Calculated properties

Formula; Symmetry; Case; Functional; Electron effective mass m* [m0]
tetragonal CO2; #136; 1.5 GPa; MVS; 0.72